Computed values

Si dangling bond (backed by three C) with added SH near the interface of Al2O3 on 4H-SiC(0001), 0.9 Å into the 4H-SiC from its (0001) silicon-face interface with Al2O3 (interface 1) by HISS (remark: one site in one model; a lower structure may be missing; the passivant also bonds to other atoms; the passivant doesn't stay bonded at the defect; the defect moves or rebonds away from this site; a nearby site is lower; a lower state of another sort isn't counted; its depth differs with its charge; the same calculation in HSE06 missed its lab check) => +2/0 trap level above the valence band edge of 4H-SiC 0.91 eV
dissociation of adsorbed MoO2Cl2 into adsorbed MoOCl2 and O on B-precovered Mo(321) (16.2 B atoms per nm²), slab area 1.11 × 10⁻¹⁴ cm² per cell by optB88-vdW//rev-vdW-DF2 (remark: the same calculation in rev-vdW-DF2 missed its lab check on clean surfaces' barriers; it may split as it lands; the search may have missed a lower arrangement of the layer) => activation energy from the adsorbed reactant 1.14 eV
pristine iridium (111) substrate, Cl atom (in a molecule with no bond to the surface; bonded to Si; one of 6 alike) of intact adsorbed Si2Cl6, adsorbed at an areal density of 0.98/nm² by r²SCAN on r²SCAN+rVV10 geometries (remark: at best metastable, as a reacted form is lower) => atoms-in-molecules (AIM) charge on Cl in the ground state -0.73 e, QTAIM charge of Cl in the presence of the core hole, including the hole's charge -0.04 e, ΔN_Bader of the adsorbate (core-hole state minus ground state, overestimates charge transfer) 0.35, highest minus lowest initial-state Cl 2p3/2 core-level shift (CLS) among like atoms 0.19 eV
substitutional H on an O site in amorphous In-Ga-Sn-Zn oxide, In:Ga:Sn:Zn = 2:1:1:2, H bound to a pair of In atoms at distances of 1.78 and 2.19 Å, q = +1, no O closer to H than the one at 2.65 Å by r²SCAN (remark: a learned potential made the glass; this method's wavenumbers just missed their lab check) => wavenumber of the stiffest harmonic H mode 1620 1/cm, q_Bader(H) -0.43 e
a-HfO2-coated a-InGaZn4O7, O atom (bonded to 1 H at 1.00 Å, 1 Zn at 1.99 Å and 1 In at 2.08 Å; bonded to the added H; 2.1 Å into the amorphous InGaZn4O7 from the interface) at N on O's site with added H (charge +6; 4.0 Å into the amorphous InGaZn4O7 from the interface) in a stack by PBEsol ΔSCF on HSE06 geometries (remark: atoms' shifts narrowly missed their lab check; one small model of the interface; includes a wider rearrangement of the stack; an unsure alignment; atoms move off their sites) => O 1s BE shift (reference: mean peak position inside the amorphous InGaZn4O7, defect absent) 1.25 eV, initial-state component of the O 1s binding-energy shift, referenced to the average peak position inside the pristine a-InGaZn4O7 0.60 eV, screening contribution to the O 1s binding-energy shift with respect to the average inside the a-InGaZn4O7 without the defect 0.65 eV
vapor-phase conversion of MoF5 to Mo(N(CH3)2)F4 by protonolysis with HN(CH3)2 (byproduct HF) by CCSD(T)//ωB97X-D3(BJ) (remark: the same calculation in ωB97M-V missed its lab check on transition metals' reaction enthalpies) => 298 K reaction enthalpy -75.0 kJ/mol
hydroxylated (101) face of α-cristobalite SiO2 with 4.9 OH nm⁻² present as single silanols, band of the O-H stretch of hydrogen-bonded OH bonded to Si (the lower in wavenumber of 2 such; one mode per cell) at the reacting site after the step Hf-O-H* + ZnEt2 → Hf-O-ZnEt* + C2H6 (earlier: HfCl4 binds at O-H and loses Cl as HCl, then H2O replaces the grafted group's Cl with OH, releasing HCl (three times)), computational cell 1.6 nm² in area by rev-vdW-DF2 (remark: such values missed their lab check in r2SCAN+rVV10; the product may have lower forms) => harmonic vibrational frequency 2890 1/cm
wurtzite GaN, (B_Ga + Ca_Ga) complex, total magnetic moment 2 μB for q = +1 and 1 μB for q = 0 by HSE06 + one-dimensional multiphonon theory (remark: the same atoms are lower as another defect; from an extrapolated curve; such values missed their lab check badly, and real capture can be far faster) => direct multiphonon-emission cross section for valence-band hole capture at 300 K, q = 0 4.7e-16 cm², direct multiphonon-emission cross section for valence-band hole capture at 150 K, q = 0 8.7e-17 cm², direct multiphonon-emission cross section for valence-band hole capture at 450 K, q = 0 9.7e-16 cm², hole capture coefficient C_p at 300 K by direct multiphonon capture, initial charge state 0 4.7e-09 cm³/s, local Arrhenius activation energy of the cross-section for capturing a hole at charge 0, near 300 K 0.05 eV
Sc,H-codoped monoclinic ZrO2 (P21/c) with Sc on 3.12% of cation sites and H on 1.56% of anion sites, unstressed, disorder represented by a single Zr31ScO63H quasirandom cell by HSE06 on r²SCAN+rVV10 geometries (remark: not checked against measurements) => energy relative to the polar orthorhombic Pca2_1 phase -65.2 meV per formula unit
HfZrO4 (space group #7), (W_Hf + Y_Hf) complex, polar orthorhombic phase, Hf and Zr in alternate (001) planes, charge 0, spin 1/2, about C1 symmetry, nucleus: O with 1 W at 2.00 Å, 2 Zr at 2.15 to 2.27 Å and 1 Hf at 2.36 Å, 2.0 Å from the atom with the most spin by r²SCAN on HSE06 geometries => oxygen-17 quadrupole coupling constant (QCC) -2.66 MHz, spin density integrated over the atom's Voronoi cell 0.027 electrons
the aqueous cleavage of the In-O bond of In(OH)2(H2O)-OIn(OH)2(H2O) (a cluster model of In2O3) by H2O2 (keeping its O-O bond), 3 further explicit waters, etchant at 1 mol/L, an alternative to the lowest path found, a path on which the metal first binds the new group by LC-ωPBE-D3(BJ)/SMD//B3LYP-D4 (remark: this method missed its lab check; the metal has fewer neighbors than in many solids, so may react far more easily than its film; the metal may hold too few waters; ωB97M-V's barriers on metals are below measured ones; forms with a further bridge, which can be much lower, were left out) => Gibbs energy of activation at 25 °C taken as the largest increase from the reactants or any preceding minimum 39.9 kJ/mol
hexagonal La2O3 (space group #164), (Hf_La + N_O) complex, charge -2, at a 4-fold site of O, C1 but nearly Cs symmetry, local vibrational mode: the highest of 2, mainly a stretch of Hf-N by r²SCAN (remark: its lab check passed, but had no case like this) => isotopic shift in harmonic frequency on replacing the defect's ¹⁴N with ¹⁵N -16.2 1/cm